Computed values

| Crystal | Space group | System | Theory | Remark | Result |
|---|---|---|---|---|---|
| NiAl₃ intermetallic | P-1, No. 2 | - | BEEF-vdW | - | atomic volume 14.3 Å³/atom |
| PtTe | R-3m | +2.4% uniaxial strain along [1-100], other dimensions held | r2SCAN+D3(BJ) | - | DOS within ~0.2 eV of E_F 0.445 states/eV per atom; average band velocity magnitude at E_F 8.117 10⁵ m/s; E_strain 5.696 meV per atom; applied uniaxial stress (σ > 0 for tension) 3.245 GPa |
| Mg2SiSe4 | Fd-3m | at 1.5 GPa | DFT-LDA | without LO-TO splitting | highest optical phonon frequency at Γ 410 cm-1 |
| Zr₄InC₂S | P-6m2, No. 187 | - | DFT-LDA | - | ΔE_f -1.18 eV/atom |
| Sc₂AuIn intermetallic | P4/mmm, No. 123 | external pressure of 2 GPa | r2SCAN meta-GGA | - | a 3.343 Å; c-axis lattice parameter 7.325 Å; mass density 8.150 g/cm3; average distance from each atom to its closest neighbor 2.950 Å; minimum first-shell distance around Sc 2.908 Å; longest center-to-vertex distance in the Sc coordination polyhedron 3.387 Å |
| CaCo2Ge2 | I4/mmm | on the lattice of BaCo2Ge2 | HSEsol | - | calculated band gap 0.00 eV |
| LuScB₂O₆ | R-3, No. 148 | uniaxial strain ε = -0.5% along [0001] | r2SCAN meta-GGA | - | E_strain 0.116 meV per atom; applied uniaxial stress (σ > 0 for tension) -0.703 GPa |
| Au2HgSiS3Te | Cm | - | r2SCAN meta-GGA | - | directionally averaged hole effective mass (harmonic mean) 0.465 m_e |